DFT results

amorphous SiO2 with 4.1 OH/nm², reaction O-H* + MoF6 → O-MoF5* + HF at a full inhibitor layer of acetic acid (bound by AcOH + OH* → C2H3O2* + H2O; 3.4 per nm²), 1.45 nm² supercell | optB88-vdW//r2SCAN+rVV10 (remark: not checked against measurements; one patch of a glass that a learned potential made; the slab has a lower form) | ΔE_TS (vs. separated reactants) 1.65 eV | transition-state energy relative to the adsorbed state 2.08 eV | reaction energy to the adsorbed products, relative to the separated reactants 1.18 eV | ΔE_r for non-interacting reactants going to non-interacting products 0.89 eV